Simulation summary

PbSSeSn in P2/m, monoclinic, +1.6% biaxial strain in the (010) plane, other dimensions held by HSEsol+SOC -> energy difference ΔE with respect to the unstrained lattice 7.476 meV/atom, mean in-plane stress (negative in compression) 2.090 GPa
CsH2NaPd in I4mm, tetragonal, +0.75% biaxial strain in the (001) plane by PBEsol -> energy difference ΔE with respect to the unstrained lattice 0.285 meV/atom, mean in-plane stress (negative in compression) 0.279 GPa
D03 Mn3Si, -3.6% uniaxial strain along [001] by HSE06 (remark: doubtful) -> energy difference ΔE with respect to the unstrained lattice 3.273 meV/atom, σ (uniaxial, tension positive) -3.618 GPa
ordered GaTe0.25S0.75 in P3m1, trigonal, -0.75% biaxial strain in the (0001) plane by r²SCAN+rVV10 -> energy difference ΔE with respect to the unstrained lattice 1.196 meV/atom, mean in-plane stress (negative in compression) -1.074 GPa
AlCCl4CuO in P-1, triclinic, +1% uniaxial strain along [100] by r²SCAN+D4 -> energy difference ΔE with respect to the unstrained lattice 0.144 meV/atom, σ (uniaxial, tension positive) 0.145 GPa
ordered In2As0.5P0.5Bi in I-4, tetragonal, +1.5% biaxial strain in the (001) plane by HSE06 -> energy difference ΔE with respect to the unstrained lattice 2.437 meV/atom, mean in-plane stress (negative in compression) 0.825 GPa
AlSiP in P3m1, -1.5% biaxial strain in the (0001) plane by PBEsol -> energy difference ΔE with respect to the unstrained lattice 5.799 meV/atom, mean in-plane stress (negative in compression) -3.036 GPa
Br2S2Zr in C2/m, monoclinic, +1% biaxial strain in the (001) plane by r²SCAN+D3(BJ) -> energy difference ΔE with respect to the unstrained lattice 1.406 meV/atom, mean in-plane stress (negative in compression) 0.843 GPa
delafossite CuO2Y in R-3m, rhombohedral, +4.5% shear strain between [11-20] and [1-100] by LDA -> energy difference ΔE with respect to the unstrained lattice 5.804 meV/atom, shear stress 2.769 GPa
Ba2Zn2AsSbF2 in P4mm, -0.5% uniaxial strain along [100] by GAM -> energy difference ΔE with respect to the unstrained lattice 0.175 meV/atom, σ (uniaxial, tension positive) -0.367 GPa
AlZn3 in R-3m, +3% biaxial strain in the (0001) plane, other dimensions held by r2SCAN (remark: doubtful) -> energy difference ΔE with respect to the unstrained lattice 15.18 meV/atom
FK in Fm-3m, cubic, -1.6% biaxial strain in the (111) plane by PET-OMAD-S (machine-learned potential) -> energy difference ΔE with respect to the unstrained lattice 1.622 meV/atom, mean in-plane stress (negative in compression) -0.881 GPa
In4NP3 in R3m, +2% biaxial strain in the (0001) plane by HSEsol -> energy difference ΔE with respect to the unstrained lattice 8.619 meV/atom, mean in-plane stress (negative in compression) 3.005 GPa
As4BGa2In in R3m, rhombohedral, -0.8% biaxial strain in the (0001) plane by HISS -> energy difference ΔE with respect to the unstrained lattice 1.494 meV/atom, mean in-plane stress (negative in compression) -1.421 GPa
IrNaTe2 in P63/mmc, hexagonal, +0.75% biaxial strain in the (0001) plane by LDA -> energy difference ΔE with respect to the unstrained lattice 1.054 meV/atom, mean in-plane stress (negative in compression) 0.890 GPa
Rh in P63/mmc, hexagonal, +1% biaxial strain in the (0001) plane by PET-OMat-S (machine-learned potential) -> energy difference ΔE with respect to the unstrained lattice 3.932 meV/atom, mean in-plane stress (negative in compression) 4.368 GPa